First-principles data

## rock-salt cadmium telluride
DFT (LDA) results
density of states at the Fermi level: 0.514 states/eV per atom
mean Fermi velocity: 5.666 10⁵ m/s

## ZrHfCu2 (Pmma), at 16 GPa
DFT (PBEsol) results
remark: doubtful: the k-mesh, or the interpolation on it, may be too coarse
density of states at the Fermi level: 0.865 states/eV per atom

## hexagonal Au5Na (No. 191)
WC results
density of states at the Fermi level: 0.232 states/eV per atom

## rhombohedral ZnNiLa2S6 (No. 148), +2% biaxial strain in the (0001) plane
DFT (PBE) results
density of states at the Fermi level: 0.489 states/eV per atom
energy relative to the unstrained cell: 5.842 meV/atom
mean in-plane stress, positive in tension: 2.361 GPa